TaPd2P2 (P-3m1), on the lattice of ZrPd2P2 | r2SCAN+rVV10 | density of states N(E) averaged over approximately EF ± 0.2 eV 0.509 states/eV per atom
In₄N₃As (No. 6) | PET-OMat-S (machine-learned potential) | mean atomic volume 18.9 Å³ per atom
BaZn2Sn3 (P6/mmm) | SevenNet-0 (machine-learned potential) | polycrystalline shear modulus in the Voigt-Reuss-Hill approximation 7.92 GPa | Hill-averaged Young's modulus 22.27 GPa | elastic tensor component C11 51.97 GPa | elastic tensor component C12 35.88 GPa | elastic tensor component C13 28.97 GPa | elastic tensor component C33 63.12 GPa
BeAl2Te3Se (P1), -3% uniaxial strain along [100] | DFT (LDA) | mean atomic volume 25.8 Å³ per atom
B₂AsN (No. 115), +0.5% (001) biaxial strain | SG4 | lowest zone-center optical phonon frequency (negative if imaginary) 297.0 1/cm
1T-PtS₂ | SevenNet-l3i5+D3(BJ) (machine-learned potential) | lowest zone-center optical phonon frequency (negative if imaginary) 241.2 1/cm
MgZn₃S₃Se (No. 8) | DFT (r2SCAN) | ΔHf -1.11 eV per atom
BaSr₂Ca₂O₅ (No. 12) | DFT-PBEsol | bulk modulus K 94 GPa
CoAl₅ (No. 47) | PET-OMat-S (machine-learned potential) (remark: without LO-TO splitting) | top zone-centre optical mode 406 1/cm
Cs₂AgCl (No. 160) | B3PW91 | theoretical minimum vertical band gap 2.822 eV
Ti₄NbCo₅ (No. 123), external pressure of 4.5 GPa | PBEsol+DMFT | theoretical energy gap 0.00 eV
MgAlBF₈ (No. 8) | r2SCAN+D3(BJ) | average electron effective mass 0.62 m_0
YGa₃Al₂ (No. 164) | r2SCAN-L | density of states N(E) averaged over approximately EF ± 0.2 eV 0.213 states/eV per atom
Hf2TiS5Se (Cm) | r2SCAN+D3(BJ) (remark: without LO-TO splitting) | top zone-centre optical mode 344 1/cm
BaIn₂PbO₆ (No. 148) | DFT-PBEsol | static dielectric constant 11.1
Al₄PAsSb₂ (No. 82) | M06-SX | theoretical minimum vertical band gap 1.804 eV